Computed values

1. B(OMe)3 adsorbed on bare Cu(111), intact molecule, surface coverage 1.14 nm^-2: r²SCAN+rVV10 Q_Bader(adsorbate), net -0.07 e, work function change upon adsorption -0.88 eV
2. iPrOH adsorbed on bare monoclinic HfO2(-111), coverage 0.76 per nm², intact: r²SCAN+rVV10 Q_Bader(adsorbate), net 0.00 e, adsorption-induced vacuum level shift -0.53 eV
3. benzotriazole adsorbed on Mo(110), with half a layer of O in threefold hollows (2×1), intact molecule, surface coverage 0.89 nm^-2: r²SCAN+rVV10 Q_Bader(adsorbate), net -0.23 e, work function change upon adsorption -1.40 eV
4. N adsorbed on Si(100)-(2×1):Cl, one Cl per dimer atom, at an adsorbate coverage of 0.85 per square nanometre: r²SCAN+rVV10 (remark: the gap nearly closes, so it's sensitive to the cell and method; a bond of the surface opens) Q_Bader(adsorbate), net -2.02 e, adsorption-induced vacuum level shift 0.16 eV, adsorbate spin magnetic moment from Hirshfeld partitioning (absolute value) 0.31 μB
5. CH3N adsorbed on Si/Ti-terminated C54-TiSi2(131) (axes a < b < c): rev-vdW-DF2 adsorbate net charge from Bader charge analysis -1.31 e, Δφ on adsorption at 1.11 nm² per adsorbate -0.29 eV, maximum harmonic vibrational wavenumber of the adsorbate 2974 cm-1
6. SiH(NMe2)3 adsorbed on bare Ir(111), intact molecule, surface coverage 0.98 nm^-2: r²SCAN+rVV10 (remark: at best metastable, as a reacted form is lower in r2SCAN+rVV10) Q_Bader(adsorbate), net 0.34 e, work function change upon adsorption -1.82 eV
7. AlBrI on the mixed aluminum/scandium-terminated Al₃Sc (111) surface: rev-vdW-DF2 adsorbate net charge from Bader charge analysis -0.57 e, Δφ on adsorption at 1.16 nm² per adsorbate 0.40 eV, maximum harmonic vibrational wavenumber of the adsorbate 414 cm-1
8. CICO(ads) on Ru(0001): rev-vdW-DF2 (remark: some starts fell apart, so it may be short-lived) adsorbate net charge from Bader charge analysis -0.52 e, Δφ on adsorption at 1.02 nm² per adsorbate -0.28 eV, maximum harmonic vibrational wavenumber of the adsorbate 2175 cm-1
9. tBuCOOH adsorbed on amorphous SiO2 with 4.1 OH per nm², intact molecule, surface coverage 0.69 nm^-2: r²SCAN+rVV10 (remark: one small patch, and a learned potential made the glass; the surface is metastable, as it has a lower form) Q_Bader(adsorbate), net 0.04 e, adsorption-induced vacuum level shift 0.09 eV
10. Mo(NMe2)4 adsorbed on β-Si3N4(0001) with 6.0 NH2 and 6.0 NH per nm², intact molecule, surface coverage 0.67 nm^-2: r²SCAN+rVV10 Q_Bader(adsorbate), net -0.01 e, adsorption-induced vacuum level shift 0.07 eV
11. CCHCHCCCHO(ads) on Rh(211): rev-vdW-DF2 adsorbate net charge from Bader charge analysis -0.88 e, Δφ on adsorption at 1.07 nm² per adsorbate -0.59 eV, maximum harmonic vibrational wavenumber of the adsorbate 3047 cm-1
12. Ti(HN(CH3)2)(N(CH3)2)2CpN adsorbed on N/Ti-terminated TiN(100): rev-vdW-DF2 adsorbate net charge from Bader charge analysis -1.08 e, Δφ on adsorption at 1.34 nm² per adsorbate 0.20 eV, maximum harmonic vibrational wavenumber of the adsorbate 3160 cm-1
13. atomic O adsorbed on bare Ni(100), coverage 1.04 per nm²: r²SCAN+rVV10 Q_Bader(adsorbate), net -1.03 e, work function change upon adsorption 0.07 eV, adsorbate spin magnetic moment from Hirshfeld partitioning (absolute value) 0.15 μB
14. Mo(cyclo[CCHCHCHCH]) adsorbed on Si-terminated hexagonal MoSi2(10-11): rev-vdW-DF2 adsorbate net charge from Bader charge analysis -0.43 e, Δφ on adsorption at 1.07 nm² per adsorbate -0.81 eV, maximum harmonic vibrational wavenumber of the adsorbate 3150 cm-1
15. (2,4-dimethylpentadienyl)(ethylcyclopentadienyl)ruthenium adsorbed on bare β-Mo2N(001), intact molecule, surface coverage 0.69 nm^-2: r²SCAN+rVV10 (remark: partly dissociated, with a bond stretched by over 18%; the surface is metastable, as it has a lower form) Q_Bader(adsorbate), net -1.43 e, work function change upon adsorption -0.65 eV
16. W(110) with adsorbed cyclo-CH₂CHCHCHCHCH: rev-vdW-DF2 adsorbate net charge from Bader charge analysis -1.09 e, Δφ on adsorption at 1.14 nm² per adsorbate -0.92 eV, maximum harmonic vibrational wavenumber of the adsorbate 3077 cm-1
17. CH2CNHCH adsorbed on Co/Si-terminated CoSi(100): rev-vdW-DF2 adsorbate net charge from Bader charge analysis -0.88 e, Δφ on adsorption at 1.17 nm² per adsorbate -0.65 eV, maximum harmonic vibrational wavenumber of the adsorbate 3385 cm-1
18. Ta(NtBu)(NEt2)3 adsorbed on hydroxylated anatase TiO2(001), with 4.7 terminal OH per nm², intact molecule, surface coverage 0.39 nm^-2: r²SCAN+rVV10 (remark: the real surface's reconstruction is left out; at best metastable, as a reacted form is lower in r2SCAN+rVV10) Q_Bader(adsorbate), net 0.16 e, adsorption-induced vacuum level shift -0.69 eV
19. SiI₃ adsorbed on Si-terminated IrSi(011) (axes b < a < c): rev-vdW-DF2 (remark: some starts fell apart, so it may be short-lived) adsorbate net charge from Bader charge analysis 0.02 e, Δφ on adsorption at 1.57 nm² per adsorbate -0.09 eV, maximum harmonic vibrational wavenumber of the adsorbate 388 cm-1